O-site N dopant in a-InGaZnO4, O site, first coordination shell in the undefected structure: 2 Ga (1.85, 1.86 Å) + 1 Zn (2.11 Å) by HISS (remark: a learned potential made the glass; not checked against measurements, and a related check on crystals missed; a single hole may be bound too weakly; one site in one model; includes a lasting rearrangement of the glass) -> effective U of the defect -0.04 eV